First-principles data

| crystal | symmetry | case | method | remark | result |
|---|---|---|---|---|---|
| wurtzite aluminum nitride | - | complex of B incorporated on the Al sublattice and Li incorporated on the Al sublattice, charge -1, spin 1/2, about C1 symmetry, nucleus: N with 4 Al at 1.88 to 1.90 Å, 2.93 Å from the atom with the most spin | r2SCAN on HSE06 geometries | in a test radical the isotropic part was over 25% off the all-electron value | isotropic hyperfine parameter A_iso of ¹⁴N 2.37 MHz; ¹⁴N dipolar HFCC A_dip (A∥ = A_iso + 2A_dip) 1.55 MHz |
| wurtzite GaN | P63mc | B on Ga's site next to Cd on Ga's site, charge 0, spin 1/2, about C1 symmetry, nucleus: N with 1 B at 1.61 Å, 2 Ga at 2.03 to 2.04 Å and 1 Cd at 2.35 Å, with the most spin | HSE06 | - | isotropic hyperfine parameter A_iso of ¹⁴N 27.0 MHz; ¹⁴N dipolar HFCC A_dip (A∥ = A_iso + 2A_dip) 31.4 MHz; ¹⁴N nuclear quadrupole coupling constant 3.94 MHz; asymmetry parameter of the electric-field-gradient (EFG) tensor 0.33; local spin population from Voronoi analysis 0.655 electrons; s-projected spin magnetization within the atom's PAW sphere 0.018 electrons |
| c-boron nitride | - | complex of Mg incorporated on the B sublattice and a H interstitial defect, charge -1, spin 1/2, about C3v symmetry, nucleus: N with 4 B at 1.54 to 1.57 Å, 3.17 Å from the atom with the most spin, mean of 3 alike | PBEsol on HSE06 geometries | this charge is never the stable one | isotropic hyperfine parameter A_iso of ¹⁴N 7.22 MHz; ¹⁴N dipolar HFCC A_dip (A∥ = A_iso + 2A_dip) 0.46 MHz; ¹⁴N nuclear quadrupole coupling constant -0.51 MHz; local spin population from Voronoi analysis 0.008 electrons |
| β-Si3N4 | P63/m | Al on Si's site next to B on Si's site, charge -1, spin 1/2, about Cs symmetry, nucleus: N with 1 B at 1.59 Å and 2 Si at 1.73 Å, 2.58 Å from the atom with the most spin, mean of 2 alike | r2SCAN on HSE06 geometries | in a test radical the isotropic part was over 25% off the all-electron value | isotropic hyperfine parameter A_iso of ¹⁴N 5.16 MHz; ¹⁴N dipolar HFCC A_dip (A∥ = A_iso + 2A_dip) 1.97 MHz |